At the r2SCAN on PBEsol geometries level, randomly distributed substitutional Ni on Cu sites in cubic Cu (space group Fm-3m, No. 225) (25.0 per 100 lattice sites) shows a N(EF) of 0.46 states/(eV atom).
At the r2SCAN ΔSCF level, an O atom (neighbours Zn at 1.89 Å (which has 3 O), Zn at 1.95 Å (4 O), Zn at 1.98 Å (4 O), Zn at 2.03 Å (4 O); 3.03 Å from the defect) at an O vacancy with one H 2.6 Å away (charge +1; as H on metal; the missing O was bonded to 1 In and 3 Zn; the metals nearest to the vacant site are Zn at 2.4 Å, Zn at 2.6 Å, Zn at 2.7 Å, In at 2.9 Å and Zn at 3.1 Å) in amorphous oxide of In and Zn in the atomic ratio 1:5 (remark: not checked against measurements; a learned potential made the glass; includes a lasting rearrangement of the glass; without the cell's charged background, about 0.2 eV higher per unit of positive charge) shows a XPS chemical shift ΔEb of the O 1s level relative to its mean in the defect-free film of 0.55 eV.
According to transition-state theory on HSE06-D3(BJ)//r2SCAN+rVV10, the reaction Si3H8(g) → SiH(SiH3)2* + H* (dissociative adsorption; SiH(SiH3)2 goes to the Si adatom and H to the Si rest atom) at an adatom and the nearest rest atom (bare Si and bare Si) on adsorbate-free Si(111)-2×2 with adatoms (1.54 nm² cell) (remark: r2SCAN+rVV10 missed its lab check on barriers) has a log10(kf/s⁻¹) at 800 °C starting from the adsorbed pre-reaction complex of 9.4 and a log10(kf/s⁻¹) at 1000 °C starting from the adsorbed pre-reaction complex of 9.8.
According to LAK on r2SCAN geometries, an O atom (bonded to 1 Ga and 3 Zn at 1.92 to 2.26 Å) in amorphous oxide of Ga and Zn in the atomic ratio 1:5 (defect-free, quenched sample 6) (remark: such values missed their lab check; a learned potential made the glass) has a ¹⁷O NMR quadrupolar coupling parameter C_Q of 5.35 MHz.
According to DD-PBE0 on HSE06 geometries, N on As's site next to Sn on Ga's site in zinc-blende GaAs (space group F-43m) (charge 0, spin 1/2, about C3v symmetry, nucleus: As with 3 Ga at 2.45 to 2.46 Å and 1 Sn at 2.67 Å, 4.31 Å from the atom with the most spin, mean of 3 alike) (remark: a mean over unlike nuclei or directions; the isotropic part lacks core polarization) has a ⁷⁵As isotropic hfcc of 119 MHz and a b(⁷⁵As) (anisotropic hf term, A∥ = a + 2b) of 24.0 MHz.
At the r2SCAN on r2SCAN+rVV10 geometries level, 2H-MoTe2 (P63/mmc) substitutionally doped with rhenium to 4.1×10²⁰ cm⁻³ (3.12% of the molybdenum sites) (bulk layered crystal, periodic array of neutral dopants, at the undoped r2SCAN+rVV10 lattice, site symmetry mm2, no spin-orbit coupling) (remark: not checked against measurements; another form is close in energy, and other methods may prefer it) shows a Re share of the CB edge of 3.4 % and a conduction-band-edge spin splitting ΔEc (minority − majority) of 0.002 eV.
At the ωB97X-D3(BJ) level, the protonolysis reaction Ga(CH3O)2F(g) + CH3OH(g) → Ga(CH3O)3(g) + HF(g) shows an entropy of reaction at 298 K and 1 bar of -14.9 J/(mol K) and a reaction zero-point energy change ΔE_ZPE of -6.6 kJ/mol.
According to rev-vdW-DF2, the Si2Cl6* → SiCl2SiCl3* + Cl* step on a NiSi(111) slab with Ni/Si termination and 1.9 Me-amd per nm² already adsorbed (1.54 nm² cell, Me-amd: N,N'-dimethylacetamidinate) (remark: this method missed its lab check on clean surfaces' barriers; the search may have missed a lower arrangement of the layer; the clean surface's cell may differ in width) has a ΔEa,app (covered − clean), with gas-phase reference states of -0.03 eV.